Computed values

r²SCAN run on PdPtSe4 (No. 14) (remark: doubtful: it includes the strain energy of another functional's geometry) finished: ΔH_mix relative to PdSe2 (Pa-3) and PtSe2 (Pa-3) = 8.718 meV/atom